First-principles data

## Mo5SiB2 (I4/mcm), r2SCAN structure
LAK + Boltzmann transport with a constant mean free path results
remark: the same calculation in r2SCAN missed its lab check
ordinary Hall coefficient for B ∥ a and ω_cτ ≪ 1 at 295 K (R_H < 0 for electrons): -0.063 ×10⁻¹⁰ m³/C
ordinary Hall coefficient R_0 in the low-field limit (T = 295 K, H ∥ c, negative for electrons): -0.899 ×10⁻¹⁰ m³/C
orientationally averaged weak-field ordinary Hall coefficient at 295 K: -0.342 ×10⁻¹⁰ m³/C

## amorphous Al2O3 surface bearing 7.2 OH groups per nm², reaction O-H* + MoCl5 → O-MoCl4* + HCl at a full inhibitor layer of acetic acid (bound by AcOH + OH* → C2H3O2* + H2O; 5.4 per nm²), less one molecule per cell,, 1.11 nm² cell
HSE06-D3(BJ)//r2SCAN+rVV10 results
remark: not checked against measurements; a surface atom is drawn up, over an unknown barrier; one patch of a glass that a learned potential made; the reference layer relaxed to a lower form; the slab has a lower form
reaction energy from the separated reactants to the adsorbed products: -0.73 eV
reaction energy between isolated reactants and isolated products: -0.16 eV

## non-defect Zn-O bond near the interface of a-InGaZnO4 covered by a-HfO2, 0.4 Å into the amorphous HfO2 from interface 1, total charge 0, reaction: Zn-O + H2 → Zn-H + H-O
HISS results
remark: one path at one site in one model; the reactants have a lower arrangement; not checked against measurements
forward reaction barrier: 0.90 eV

## single Ir adatom on W(110)-(2×1)-O with 0.5 ML of O in threefold hollow sites
transition-state theory on rev-vdW-DF2 with r2SCAN+rVV10's prefactor results
remark: the same calculation in r2SCAN+rVV10 missed its lab check on barriers
hop frequency per pathway in the easiest direction at 25 °C: 2.2e-08 s⁻¹
hop frequency per pathway in the easiest direction at 100 °C: 0.00023 s⁻¹
hop frequency per pathway in the easiest direction at 250 °C: 8.2 s⁻¹
hop frequency per pathway in the easiest direction at 400 °C: 2800 s⁻¹